Calculated properties

## trigonal silver aluminum sulfide (#156)
r2SCAN results
calculated Eg^dir: 2.395 eV
measured: AgAlS2 (chalcopyrite, I-42d): band gap 3.13 eV